trigonal Tl2LiCrH6 (thallium lithium chromium hydride) in P-3m1, #164 / MS2 / formation energy 0.1 eV/atom
Zr2Se3 in R-3 / r²SCAN / formation energy -1.6 eV/atom
tetragonal SrCuSb (strontium copper antimonide) in P4/nmm, #129 / PBEsol+D3(BJ) / formation energy -0.7 eV/atom
rhombohedral CsRb2Au3Sb2 (cesium rubidium gold antimonide) in R-3m, #166 / r2SCAN+D3(BJ) / formation energy -0.6 eV/atom
trigonal Ga2Bi2S5 (gallium bismuth sulfide) in P-3m1, #164 / LDA (remark: doubtful: it includes the strain energy of another functional's geometry) / formation energy -0.5 eV/atom
tetragonal HfTiGa4Al6 intermetallic in I-42m, #121 / rev-vdW-DF2 (remark: doubtful: it includes the strain energy of another functional's geometry) / formation energy -0.2 eV/atom
Mg4CuO5 in I4/m / MACE-MPA-0 (machine-learned potential) / formation energy -2.4 eV/atom
TaFeSb in P63mc / SCAN+rVV10 / formation energy 0.0 eV/atom